Calculated properties

3C-SiC in F-43m, B on Si's site next to B on Si's site, 3C polytype, charge -1, spin 1/2, about Cs symmetry, nucleus: C with 1 B at 1.67 Å and 2 Si at 1.87 Å, with the most spin | r2SCAN on HSE06 geometries (remark: in a test radical the isotropic part was over 25% off the all-electron value) | isotropic ¹³C hyperfine coupling a 119 MHz | axial ¹³C hyperfine coupling b (A∥ = a + 2b) 54.3 MHz
C in Fd-3m, no. 227, zinc on a lattice site ($\mathrm{Zn_{C}}$), charge 0, spin 1, about C2v symmetry, nucleus: C with 4 C at 1.53 to 1.55 Å, 2.34 Å from the atom with the most spin, mean of 6 alike | DD-PBE0 on HSE06 geometries | isotropic ¹³C hyperfine coupling a 12.9 MHz | axial ¹³C hyperfine coupling b (A∥ = a + 2b) 2.64 MHz | net spin on the atom (in its Voronoi cell) 0.038 electrons
monoclinic ZrO2 in P21/c, C on O's site next to C on O's site, charge +1, spin 1/2, on the O site with 3 Zr at a mean 2.09 Å and the O site with 3 Zr at a mean 2.09 Å, about C1 symmetry, nucleus: C with 1 C at 1.29 Å and 3 Zr at 2.33 to 2.67 Å, part of the defect and with the most spin | PBEsol on HSE06 geometries | isotropic ¹³C hyperfine coupling a 1.89 MHz | axial ¹³C hyperfine coupling b (A∥ = a + 2b) 16.1 MHz | net spin on the atom (in its Voronoi cell) 0.213 electrons
wurtzite AlN in P63mc, C on N's site next to Hf on Al's site, charge -1, spin 1/2, about Cs symmetry, nucleus: C with 3 Al at 1.90 to 1.91 Å and 1 Hf at 2.05 Å, part of the defect, 2.05 Å from the atom with the most spin | PBEsol on HSE06 geometries (remark: rough, as it's sensitive to the k-mesh) | isotropic ¹³C hyperfine coupling a 12.0 MHz | axial ¹³C hyperfine coupling b (A∥ = a + 2b) 0.80 MHz
alpha-Al2O3 in R-3c, C on Al's site next to Ca on Al's site, charge +1, spin 1/2, about C1 symmetry, nucleus: C with 3 O at 1.28 to 1.30 Å, part of the defect, 2.71 Å from the atom with the most spin | r2SCAN on HSE06 geometries (remark: a lower, rearranged state exists; in a test radical the isotropic part was over 25% off the all-electron value) | isotropic ¹³C hyperfine coupling a 0.08 MHz | axial ¹³C hyperfine coupling b (A∥ = a + 2b) 0.71 MHz